With WC, we obtain for a substitutional gold impurity at the palladium site in PdF4 in I41md (site fraction 1/8) a total spin moment per cell of 1 μ_B and a largest single-site spin moment (m_max) of 0.282 μ_B.

Calculations on Zr substituting for V in HfV2O7 in Pa-3 (1 in 8) with r²SCAN+rVV10 yield a total spin moment per cell of 1 μ_B and a largest single-site spin moment (m_max) of 0.137 μ_B.

Calculations on P substituting for O (site 1 of 3) in NaPb2O6I in P21/c (1 in 24) with GGA-PBEsol yield a total spin moment per cell of 1 μ_B and a largest single-site spin moment (m_max) of 0.331 μ_B.

With r²SCAN+rVV10, we obtain for a substitutional phosphorus impurity at the lead site in tetragonal PbTiO3 in P4mm (site fraction 1/8) a total spin moment per cell of 1 μ_B and a largest single-site spin moment (m_max) of 0.147 μ_B.